Calculated properties

| Crystal | Space group | System | Theory | Remark | Surface energy γ [J m⁻²] |
|---|---|---|---|---|---|
| Ga3CoEr2(10-11) surface | P6_3/mmc | - | r2SCAN meta-GGA | - | 1.3 |
| AgMgF3 | R-3c | (01-15) surface | r2SCAN meta-GGA | - | 0.8 |
| Al3Ca3N5(10-1) surface | P-1 | - | r2SCAN meta-GGA | - | 1.2 |
| PtMo24W7(210) surface | Fm-3m | - | DFT (PBEsol) | - | 3.5 |
| Zn12CdMg3S16(110) surface | I-43m | - | r2SCAN meta-GGA | - | 0.6 |
| SrAg2SnS4 | I222 | (001) surface | r2SCAN meta-GGA | - | 0.3 |
| Cd2PtCa(001) surface | Cmcm | - | r2SCAN meta-GGA | - | 0.9 |
| GaTi2Ge3(104) surface | Amm2 | - | r2SCAN meta-GGA | - | 1.4 |
| La5Al9 | R-3m | (0001) surface | r2SCAN meta-GGA | - | 0.9 |
| Ti11B24As(22-43) surface | R-3m | - | r2SCAN meta-GGA | - | 2.7 |
| InNiY(10-11) surface | P-62m | no spin | r2SCAN meta-GGA | - | 1.4 |
| Th3Tb(110) surface | Pm-3m | - | r2SCAN meta-GGA | - | 1.2 |
| Tl3GeTe3(001) surface | P-1 | - | r²SCAN+rVV10 | - | 0.3 |
| IrFe4(121) surface | I4/m | - | r2SCAN meta-GGA | - | 2.5 |
| Sc6BiS4(131) surface | Cmcm | - | r²SCAN+rVV10 | perhaps lowered by a distortion | 1.0 |
| Ru7Th4Sb6(111) surface | Im-3m | - | r²SCAN+rVV10 | - | 1.5 |
| BaLaGaO4 | P212121 | (120) surface | r2SCAN meta-GGA | - | 1.0 |
| Pd3GdAs2(101) surface | C2/m | - | r2SCAN meta-GGA | - | 1.1 |
| AuLaO3(010) surface | Pbcm | - | r2SCAN meta-GGA | - | 0.9 |
| Bi2SrK(103) surface | P4/mmm | - | r2SCAN meta-GGA | perhaps lowered by a distortion | 0.3 |
| ZrUC2(10-14) surface | R-3m | - | DFT-LDA | - | 1.9 |
| Nb2Ti3(110) surface | I4/mmm | - | r²SCAN+rVV10 | - | 2.4 |
| cubic Laves phase W2Hf(211) surface | - | - | r2SCAN meta-GGA | - | 3.4 |
| Cu14ZnIn | P4/mmm | (001) surface | r2SCAN meta-GGA | - | 1.4 |